Calculated properties

Task: estimate the PBEsol ΔSCF on r²SCAN geometries result for the chlorine–titanium complex (Cl_S–Ti_Mo) in 2H-molybdenum(IV) sulfide (P6₃/mmc) (2H polytype, at the measured lattice, charge -1, atom: Cl with 1 Ti at 2.47 Å, 2 Mo at 2.47 Å and 2 S at 3.12 to 3.18 Å, part of the defect) (remark: such values missed their lab check, which had only other elements).
Answer: core-level Cl 2p binding-energy shift (relative to Cl on S's site at charge +1) -1.10 eV

Q: What does HSE06 ΔSCF on r²SCAN geometries give for the chlorine–nitrogen complex (Cl_Se–N_Se) in zinc(II) selenide (charge 0, atom: Cl with 4 Zn at 2.52 to 3.16 Å, part of the defect) (remark: such values missed their lab check, which had only other elements)?
A: The core-level Cl 2p binding-energy shift (relative to Cl on Se's site at charge +1) is -0.43 eV.